Calculated properties

AlInSe3 [C2/m, monoclinic] was studied in vdW-DF, where its calculated smallest direct gap equals 0.190 eV.

Within AM05, thallium monochloride (TlCl) [Fm-3m, cubic] is found to have a calculated smallest direct gap of 2.425 eV. In experiments on TlCl (CsCl structure, Pm-3m), the smallest direct gap is 3.41 eV (4.2 K, X6+ to X6-).

perovskite KMgF3 [Pm-3m] (-1.5% uniaxial strain along [110]) was studied in GW (G₀W₀@PBE), where its calculated smallest direct gap equals 11.71 eV.

Within r2SCAN+D3(BJ), lanthanum yttriate (LaYO3) [P-3m1, trigonal] (biaxial ε∥ = -1.6%, (0001) plane) is found to have a calculated smallest direct gap of 4.443 eV.

SnAl2CdO6 [P-3m1, trigonal] (under biaxial strain of +1.5% in the (0001) plane, other dimensions fixed) was studied in PBE0, where its calculated smallest direct gap equals 1.021 eV.

Within revPBE, SnGeTe2 [Pm] (+3% biaxial strain in the (001) plane) is found to have a calculated smallest direct gap of 0.236 eV.

Sn2Pb4S4TeSe [Amm2, orthorhombic] was studied in HSEsol, where its calculated smallest direct gap equals 1.180 eV.

Bi5SbSe4Te5 [Cm, monoclinic] was studied in DFT-LDA, where its calculated smallest direct gap equals 0.150 eV.

hafnium(IV) sulfide (HfS2) [P63mc, hexagonal] was studied in HSE06@PBE, where its calculated smallest direct gap equals 2.911 eV.

Within PBE0, O1-nickel(IV) oxide (biaxial ε∥ = +0.5%, (0001) plane) is found to have a calculated smallest direct gap of 3.095 eV.

wurtzite beryllium telluride [P63mc, hexagonal] (uniaxially strained by -0.75% along [11-20]) was studied in SCAN, where its calculated smallest direct gap equals 3.107 eV. Measurements on unstrained BeTe (F-43m) find a smallest direct gap of 4.2 eV.

Within DFT-LDA, tetragonal tin difluoride (uniaxially strained by +4.5% along [001], zero transverse strain) is found to have a calculated smallest direct gap of 3.709 eV.